According to optB88-vdW on rev-vdW-DF2 geometries, an ordered monolayer of the carboxylic acid C19H38O2 (R-COOH → RCOO* + ½ H2, R = octadecyl) on (111) face of bare platinum (packing density 5 molecules/nm², 1 per supercell) (remark: this kind of calculation missed its lab check; such changes were mostly too negative; noisy by about 0.05 eV) has a ΔΦ of -2.11 eV.